| Crystal | Space group | Case | Functional | Theoretical E_gap [eV] | measured |
|---|---|---|---|---|---|
| GaAl2N2As | P21 | - | HSE06 hybrid DFT | 3.2 | - |
| sphalerite-type cadmium selenide | - | - | HSE06 hybrid DFT | 1.5 | band gap = 1.7 eV (sphalerite, 300 K, direct) |
| Mg2In2S3Te2 | P-3m1 | - | HLE17 | 1.8 | - |
| silver sodium tin iodide (AgNaSn2I6) | R3 | - | HSE06 hybrid DFT | 2.4 | - |
| NaAg2PoF | P4/mmm | - | LAK | 0.0 | - |
| intermetallic Ta2V3 | Fmmm | P = 12 GPa | HSE12s | 0.0 | - |
| ordered AlTe0.5Se0.5 | R3m | in the Ga2TeSe lattice | HSEsol | 1.4 | - |
| intermetallic Nb2PtPd | I4/mmm | in the Nb2PtNi lattice | GGA-PBEsol | 0.0 | - |
| Nb5W | Cmmm | - | r2SCAN-L | 0.0 | - |
| ceria (CeO2) | Fm-3m | biaxially strained by -4.5% in the (110) plane, cell otherwise fixed | r2SCAN0+SOC | 4.9 | unstrained CeO2 (cubic, Fm-3m): band gap = 3.2 eV |
| intermetallic Ti3Mo2Co | P4/mmm | - | LAK | 0.0 | - |
| intermetallic Ca4ZnAg | I422 | - | HSE06 hybrid DFT | 0.0 | - |